Calculated properties

Compound & Space group & Case & Theory & Remark & Result \\
\hline
double perovskite DyO6RuSr2(010) slab & - & terminated by O over O and Sr & r2SCAN & 4f levels left out & occupied surface-state energy relative to the VBM 0.24 eV; mean of the two principal surface stresses (tension positive) 0.4 N/m \\
zircon-type yttrium orthovanadate(100) slab & - & terminated by O over YVO2 & r2SCAN & - & occupied surface-state energy relative to the VBM 0.36 eV; mean of the two principal surface stresses (tension positive) 1.4 N/m \\
SrCo2(PO4)2 & P-1 & (001) surface, ending in O over Co & r²SCAN+U & - & occupied surface-state energy relative to the VBM 0.66 eV; mean of the two principal surface stresses (tension positive) -0.5 N/m \\
LuAG (LuAG) & - & (110) surface, terminated by a half layer of Al over O & r2SCAN & - & occupied surface-state energy relative to the VBM 1.38 eV; offset of the empty surface band minimum below the bulk CBM 0.67 eV; mean of the two principal surface stresses (tension positive) -0.5 N/m \\